First-principles data

Within DFT-r2SCAN, a N-on-O substitution (NO) in ordered Mg$_{0.5}$Zn$_{0.5}$O in Pmc2$_1$, no. 26 (ordered alloy structure, 2a position with a local environment of 2 Mg and 2 Zn, site–neighbour distances averaging 1.98 Å) is found to have a N–O nearest-neighbour bond length for charge +3 of 1.28 angstrom, an off-centre displacement of the N atom at charge +3 of 0.73 angstrom, a N–Zn nearest-neighbour bond length for charge +1 of 1.98 angstrom, an off-centre displacement of the N atom at charge +1 of 0.12 angstrom, a N–Zn nearest-neighbour bond length for charge 0 of 1.95 angstrom and an off-centre displacement of the N atom at charge 0 of 0.11 angstrom.